Task: estimate the r2SCAN+rVV10 result for the (110) facet of GdAg12Cd11ZnGa11Te36 (space group No. 8).
Answer: surface energy γ 0.45 J m-2

Task: estimate the r2SCAN+rVV10 result for the (310) facet of Th5Ag2Sb (space group No. 140).
Answer: surface energy γ 1.31 J m-2

Task: estimate the r2SCAN+D4 result for the (10-11) surface of Al(NH3)PO4 (space group P3) (remark: may be polar).
Answer: surface energy γ 0.97 J m-2

Q: What does r2SCAN+rVV10 give for the (11-20) surface of Cd4TeS3 (space group R3m)?
A: The surface energy γ is 0.44 J m-2.

Task: estimate the r²SCAN result for the (101) surface of AcNbO4 (space group I41/a).
Answer: surface energy γ 0.99 J m-2

Task: estimate the r²SCAN result for the (001) facet of OsPd8Au3Sn12 (space group No. 10).
Answer: surface energy γ 0.93 J m-2

Task: estimate the r²SCAN result for the (111) facet of Zn15Hf16OsO48 (space group No. 1) (remark: perhaps lowered by a distortion).
Answer: surface energy γ 1.71 J m-2

Task: estimate the r2SCAN+rVV10 result for the (021) surface of Cs3RbPtTe (space group Pmn21).
Answer: surface energy γ 0.33 J m-2

Task: estimate the r2SCAN+rVV10 result for the (41-50) facet of B3S3Cl3 (space group No. 176).
Answer: surface energy γ 0.11 J m-2

Task: estimate the r²SCAN result for the (112) facet of Cu2ThTi2O7 (space group No. 94) (remark: perhaps lowered by a distortion).
Answer: surface energy γ 1.09 J m-2

Task: estimate the r²SCAN result for the (10-1) facet of YMgAlGeO6 (space group No. 14).
Answer: surface energy γ 1.40 J m-2

Task: estimate the r²SCAN result for the (10-1) surface of Zn5Ga16Sn3SbAs23 (space group P1).
Answer: surface energy γ 0.83 J m-2

Q: What does r²SCAN give for the (111) facet of Ag2BiBrF4 (space group No. 12)?
A: The surface energy γ is 0.36 J m-2.

Q: What does r²SCAN give for the (10-11) surface of PbCoMnF6 (space group P312)?
A: The surface energy γ is 0.41 J m-2.

Task: estimate the r²SCAN result for the (10-11) facet of AlB2-type yttrium diboride (space group No. 191).
Answer: surface energy γ 1.80 J m-2

Q: What does r²SCAN give for the (101) facet of Ca3Sc8ThO16 (space group No. 6)?
A: The surface energy γ is 1.34 J m-2.